{"formula": "C15H16N2S", "sg": "#2", "xc": "r2SCAN+rVV10", "H–N nearest-neighbor distance [Å]": 1.01, "C–H nearest-neighbor distance [Å]": 1.08, "C–N nearest-neighbor distance [Å]": 1.35, "shortest C–C distance [Å]": 1.39, "C–S nearest-neighbor distance [Å]": 1.69}
{"formula": "Sn2In3Ag4", "sg": "#12", "xc": "r2SCAN", "shortest Ag–Ag distance [Å]": 2.75, "Ag–In nearest-neighbor distance [Å]": 2.81, "Ag–Sn nearest-neighbor distance [Å]": 2.92}
{"formula": "Sr2Mn2SnO8", "sg": "C2/m", "xc": "r2SCAN+U", "magnitude of CQ(Mn) [MHz]": 32.2, "Mn NQR frequency ν_NQR (highest line) [MHz]": 8.77, "EFG Vzz (Sn) [×10²¹ V/m²]": 11.8, "Sn quadrupolar asymmetry parameter ηQ": 0.86}
{"formula": "NiV2O6", "sg": "P-1", "xc": "r2SCAN+U", "elastic stiffness C11 [GPa]": 192, "elastic stiffness C12 [GPa]": 70.5, "elastic stiffness C13 [GPa]": 66.7, "elastic stiffness C22 [GPa]": 197, "elastic stiffness C23 [GPa]": 69.0, "elastic stiffness C33 [GPa]": 194}
{"formula": "Y6As2PSe3", "sg": "C2/m", "xc": "r2SCAN", "mean Y Bader volume [Å^3]": 15.8, "mean As Bader volume [Å^3]": 32.8, "mean P Bader volume [Å^3]": 31.1, "mean Se Bader volume [Å^3]": 32.6}
{"formula": "Cu3Ni", "sg": "#139", "xc": "r2SCAN", "unscreened Drude plasma energy [eV]": 5.08, "minimum unscreened plasma energy over polarizations [eV]": 4.94, "position of the lowest plasmon resonance [eV]": 10.83, "−ε1/ε2 at 633 nm": 0.54, "solar absorptance αs (opaque) [%]": 31, "luminous transmittance of a 10 nm thick film [%]": 25}
{"formula": "Ta6YCl18", "sg": "#148", "xc": "r2SCAN+rVV10", "Bader partial charge averaged over Y sites [e]": 2.19, "Bader partial charge averaged over Ta sites [e]": 1.51, "Bader partial charge averaged over Cl sites [e]": -0.62}
{"formula": "AuNpO2(TeO3)2", "sg": "C2/m", "xc": "r2SCAN+rVV10", "hull distance [meV/atom]": 151, "cohesive energy per atom [eV atom⁻¹]": 4.53, "volumetric mass density [g/cm3]": 7.18, "formation energy with SOC [eV atom⁻¹]": -1.492}
{"formula": "Mn2CrGeS6", "sg": "R3", "xc": "r2SCAN", "computed energy band gap [eV]": 0.00}
{"formula": "CmBr2", "sg": "#194", "xc": "r2SCAN+rVV10", "abs(ms) on Cm (SOC) [μB]": 6.94}
{"formula": "CaSi23", "sg": "Pm-3n", "xc": "r2SCAN", "Bader partial charge averaged over Ca sites [e]": 1.43, "Bader partial charge averaged over Si sites [e]": -0.06}
{"formula": "Mn13Cr3O32", "sg": "C2/m", "xc": "r2SCAN+U", "mean Mn Bader volume [Å^3]": 6.8, "mean Cr Bader volume [Å^3]": 6.9, "mean O Bader volume [Å^3]": 13.2}
{"formula": "RbH2BrF8", "sg": "C2/m", "xc": "r2SCAN", "mean Rb Bader volume [Å^3]": 27.3, "mean H Bader volume [Å^3]": 1.1, "mean Br Bader volume [Å^3]": 9.1, "mean F Bader volume [Å^3]": 16.4}
{"formula": "Pt2GaCrO8", "sg": "Cmmm", "xc": "r2SCAN", "mean Pt Bader volume [Å^3]": 11.8, "mean Ga Bader volume [Å^3]": 7.0, "mean Cr Bader volume [Å^3]": 6.9, "mean O Bader volume [Å^3]": 10.7}
{"formula": "C19H3Cl9N2S2", "sg": "#2", "xc": "r2SCAN+rVV10", "E_form [eV atom⁻¹]": 0.04}
{"formula": "U2N3", "sg": "#206", "xc": "r2SCAN", "E_form [eV atom⁻¹]": -1.67, "measured": "formation enthalpy = -1.469 eV/atom (298 K, dissociation pressure)"}
{"formula": "Dy3FeGaSe7", "sg": "P63", "xc": "HSE06", "remark": "4f levels left out", "computed minimum direct energy gap [eV]": 2.48}
{"formula": "CrZrNbO6", "sg": "P42nm", "xc": "r2SCAN+U shifted to the HSE06 gap", "direct optical absorption onset E_onset at 1 μm⁻¹ [eV]": 4.06, "computed energy difference ΔE (absorption onset minus band gap) [eV]": 0.41, "direct optical absorption onset E_onset at 10 μm⁻¹ [eV]": 4.45, "linear absorption coefficient (direct transitions, 589 nm) [per μm]": 0.00, "limiting efficiency of a 0.5-micrometre-thick solar cell based on the direct absorption spectrum [%]": 0.1}
{"formula": "ZrAu4Al3", "sg": "R-3m", "xc": "r2SCAN", "Au–Al nearest-neighbor distance [Å]": 2.60, "Zr–Au nearest-neighbor distance [Å]": 2.91}
{"formula": "CoW2", "sg": "#140", "xc": "r2SCAN", "volume-normalised absorption cross-section of a small spherical particle in water over 400–700 nm [μm²/μm³]": 8.5, "volume-normalised absorption cross-section of a small spherical particle in water over 700–1350 nm [μm²/μm³]": 3.3}
{"formula": "Ag3LaSr", "sg": "#63", "xc": "r2SCAN", "computed energy band gap [eV]": 0.00}
{"formula": "AuSr2Sb2", "sg": "#12", "xc": "r2SCAN+rVV10", "ε2 at 0.5 eV excluding the intraband (Drude) term": 3.0, "ε2 at 0.75 eV excluding the intraband (Drude) term": 2.6, "ε2 at 1 eV excluding the intraband (Drude) term": 3.6, "ε2 at 1.25 eV excluding the intraband (Drude) term": 10, "ε2 at 1.5 eV excluding the intraband (Drude) term": 12, "ε2 at 2 eV excluding the intraband (Drude) term": 13}
{"formula": "In7Zn", "sg": "#225", "xc": "r2SCAN", "Zn 3d partial density of states at the Fermi level per eV per Zn atom": 0.005, "In 5s partial density of states at the Fermi level per eV per In atom": 0.13, "In 5p partial density of states at the Fermi level per eV per In atom": 0.27}
{"formula": "SrInGa", "sg": "C2/m", "xc": "r2SCAN", "real permittivity ε′ at 633 nm": 9.7, "imaginary part of the relative permittivity at 633 nm": 29}